{"formula": "CeO", "sg": "R3m", "case": "at 9 GPa", "xc": "PBEsol", "remark": "not the ground state", "maximum atom-resolved spin moment [μB]": 0.529}
{"formula": "Gd2Rh3Al9", "sg": "Cmcm", "xc": "PBE+U", "maximum atom-resolved spin moment [μB]": 6.930}
{"formula": "NiZrTa₂O₈", "sg": "P2", "xc": "PBE+U", "maximum atom-resolved spin moment [μB]": 1.810}
{"formula": "HfVTi₂O₈", "sg": "Pmm2", "xc": "PBEsol+U", "maximum atom-resolved spin moment [μB]": 1.031}
{"formula": "Ag₄MnNi₃O₈", "sg": "R-3m", "xc": "PBE+U", "maximum atom-resolved spin moment [μB]": 3.300}
{"formula": "Ni₂CrVO₆", "sg": "P2₁/m", "xc": "r²SCAN", "maximum atom-resolved spin moment [μB]": 2.770}
{"formula": "Cs₂NiP₂O₇", "sg": "Cc", "xc": "r²SCAN", "maximum atom-resolved spin moment [μB]": 1.690}
{"formula": "ScV₃ZnO₈", "sg": "Cc", "xc": "PBE+U", "maximum atom-resolved spin moment [μB]": 1.840}